r2SCAN+U shifted to the HSE06 gap predicts that YMnO4 (space group I41/amd) has a refractive index at long wavelengths of 2.09, an electronic permittivity of 4.37, a refractive index at 589 nm of 2.17, a birefringence at long wavelengths of 0.209, a birefringence at 589 nm of 0.237 and a Abbe number of 17.